[DFT (PBE)] HfSiC2 (space group R3m) (remark: doubtful): hole effective mass (harmonic mean over directions) = 1.145 m0
[DFT (PBEsol)] Sn₂HfSiO₈ (space group Pmmm): hole effective mass (harmonic mean over directions) = 2.007 m0
[DFT-LDA] CdI2-type HfSe₂, isolated sheet, 4 layers (remark: doubtful: the gap is so narrow that the bands may be inverted): hole effective mass (harmonic mean over directions) = 0.169 m0
[r2SCAN meta-GGA] Mg₂GeSiN₄ (space group P2₁): hole effective mass (harmonic mean over directions) = 1.614 m0
[DFT (PBEsol)] ZnLiPTe₂Se₂ (space group C2): hole effective mass (harmonic mean over directions) = 0.580 m0, formation energy referenced to the I-4 phases of LiZnPTe₄ and LiZnPSe₄ = 3.049 meV per atom
[LAK] PbSrO₃ (space group Imma) (remark: doubtful): hole effective mass (harmonic mean over directions) = 0.849 m0
[PBE+D3] In2SeS (space group P3m1), sheet, 1 layer: hole effective mass (harmonic mean over directions) = 3.810 m0
[SCAN] Pd₂NaO₃ (space group R-3m) (remark: doubtful: the gap is so narrow that the bands may be inverted): hole effective mass (harmonic mean over directions) = 1.080 m0